{"formula": "PbGe₂Si₅", "sg": "R3m, no. 160", "xc": "optB86b-vdW", "theoretical energy band gap [eV]": 0.0}
{"formula": "Li₃ClIBr", "sg": "Cc, no. 9", "xc": "PET-OMAD-S (machine-learned potential)", "bulk modulus K [GPa]": 20}